Calculated properties

At the GGA-PBEsol level, Ti3AlC2 MAX phase shows a density of states within about 0.4 eV of the Fermi level of 0.315 states/eV per atom.

According to r²SCAN+D3(BJ), P (Cmce, No. 64) has a density of states within about 0.4 eV of the Fermi level of 0.030 states/eV per atom.

At the vdW-DF-C09 level, Li7Pb2 (Cmmm) (-0.75% uniaxial strain along [100]) shows a density of states within about 0.4 eV of the Fermi level of 0.188 states/eV per atom.

According to r²SCAN, HgGeMgO3 (Pmm2, No. 25) (P = 12 GPa) (remark: doubtful) has a density of states within about 0.4 eV of the Fermi level of 0.048 states/eV per atom.

According to LDA, Ta5NbN6 (Pmm2, No. 25) has a density of states within about 0.4 eV of the Fermi level of 0.087 states/eV per atom.

At the GGA-PBE level, Ag9InSnBi (Amm2, No. 38) shows a density of states within about 0.4 eV of the Fermi level of 0.278 states/eV per atom.

At the PW91 level, NbSi3C2Ge2 (P3m1, No. 156) (P = 2 GPa) shows a density of states within about 0.4 eV of the Fermi level of 0.376 states/eV per atom.

At the RPBE level, ZrCoAs (P4/nmm, No. 129) shows a density of states within about 0.4 eV of the Fermi level of 0.813 states/eV per atom and an energy relative to the F-43m order of 595.8 meV/atom.

According to GGA-PBE, In3Al2GaSb3As3 (Cm) has a density of states within about 0.4 eV of the Fermi level of 0.086 states/eV per atom.

At the r²SCAN level, NiPtAg2Cu4 (P4/mmm, No. 123) (ε_biax = -2.4% in the (001) plane) shows a density of states within about 0.4 eV of the Fermi level of 0.368 states/eV per atom.

According to GGA-PBEsol, WTi2VO8 (C222, No. 21) (+3.6% strain applied along the [010] axis) has a density of states within about 0.4 eV of the Fermi level of 0.542 states/eV per atom, a spin polarisation near the Fermi level of 52.79 %, a largest spin moment on one atom of 1.672 μB, an energy relative to the unstrained cell of 1.301 meV/atom and a uniaxial stress, positive in tension of 1.267 GPa.

At the LDA level, CoNi3Al8 (P4/mmm, No. 123) shows a density of states within about 0.4 eV of the Fermi level of 0.483 states/eV per atom.

According to LAK, WMoGeSi3 (P4mm, No. 99) ((001)-plane biaxial strain: +3.6%, cell clamped out of plane) has a density of states within about 0.4 eV of the Fermi level of 0.106 states/eV per atom.

At the GGA-PBEsol level, Sn2GePb5 (P3m1, No. 156) (ε = +1.5% along [0001], all other strain components zero) shows a density of states within about 0.4 eV of the Fermi level of 0.327 states/eV per atom, an energy relative to the unstrained cell of 1.405 meV/atom and a uniaxial stress, positive in tension of 0.711 GPa.

According to rSCAN, TaSi2CGe2 (P3m1, No. 156) ((0001)-plane biaxial strain: -4.5%, cell clamped out of plane) has a density of states within about 0.4 eV of the Fermi level of 0.333 states/eV per atom.

According to TPSS, Nb3AsP2 (Cm, No. 8) (Cm configuration, 42% heteroatomic pairs) has a density of states within about 0.4 eV of the Fermi level of 0.271 states/eV per atom.

At the r²SCAN level, In2CuSn3 (P63/mmc, No. 194) (remark: doubtful) shows a density of states within about 0.4 eV of the Fermi level of 0.474 states/eV per atom.

At the GGA-PBE level, Ru2Co2NiSi10 (R3m, No. 160) (ε = +1.5% along [0001], all other strain components zero) shows a density of states within about 0.4 eV of the Fermi level of 0.361 states/eV per atom, an energy relative to the unstrained cell of 2.709 meV/atom and a uniaxial stress, positive in tension of 4.224 GPa.

At the GGA-PBEsol level, Cu6SeS5 (Cm, No. 8) (ε_biax = -2.4% in the (010) plane) shows a density of states within about 0.4 eV of the Fermi level of 0.369 states/eV per atom and an energy relative to the unstrained cell of 9.600 meV/atom.

At the GGA-PBEsol level, Fe3C (Pnma, No. 62) (ε_biax = +1.5% in the (100) plane) (remark: doubtful) shows a density of states within about 0.4 eV of the Fermi level of 0.866 states/eV per atom, an energy relative to the unstrained cell of 5.029 meV/atom and a mean in-plane stress, positive in tension of 6.113 GPa.

At the GGA-PBEsol level, MoAl12 (Im-3, No. 204) shows a density of states within about 0.4 eV of the Fermi level of 0.319 states/eV per atom.

According to GGA-PBEsol, ordered CuS0.5Se0.5 (P3m1, No. 156) has a density of states within about 0.4 eV of the Fermi level of 0.303 states/eV per atom.

At the GGA-PBEsol level, In3Al3N2Sb4 (P3m1) shows a density of states within about 0.4 eV of the Fermi level of 0.268 states/eV per atom.

According to r²SCAN, TaNb3C4 (Pmm2) has a density of states within about 0.4 eV of the Fermi level of 0.218 states/eV per atom.

According to GGA-PBEsol, MnFe2Co9 (P4/mmm, No. 123) has a density of states within about 0.4 eV of the Fermi level of 1.341 states/eV per atom, a spin polarisation near the Fermi level of -30.01 % and a largest spin moment on one atom of 2.602 μB.

According to optB88-vdW, Zr2NbSiO8 (Cmmm) (remark: doubtful) has a density of states within about 0.4 eV of the Fermi level of 0.215 states/eV per atom.

According to LDA, Fe3C2 (Pnma, No. 62) has a density of states within about 0.4 eV of the Fermi level of 0.891 states/eV per atom, a spin polarisation near the Fermi level of -21.36 % and a largest spin moment on one atom of 1.564 μB.

According to r²SCAN, ZrV3Si8 (Cm) has a density of states within about 0.4 eV of the Fermi level of 0.473 states/eV per atom.

At the GGA-PBEsol level, m-Ni4B3 (ε_biax = +1.5% in the (100) plane) shows a density of states within about 0.4 eV of the Fermi level of 0.445 states/eV per atom.

At the r²SCAN level, Pb3P2As4I4 (P3m1, No. 156) (remark: doubtful) shows a density of states within about 0.4 eV of the Fermi level of 0.542 states/eV per atom.

According to SCAN, Nb2Se5 (Pmm2, No. 25) has a density of states within about 0.4 eV of the Fermi level of 0.430 states/eV per atom.

At the GGA-PBE level, Fe2Co2PtNi (Amm2) (-2% biaxial strain in the (001) plane) shows a density of states within about 0.4 eV of the Fermi level of 0.991 states/eV per atom, a spin polarisation near the Fermi level of -57.48 %, a largest spin moment on one atom of 2.784 μB, an energy relative to the unstrained cell of 3.413 meV/atom and a mean in-plane stress, positive in tension of -1.669 GPa.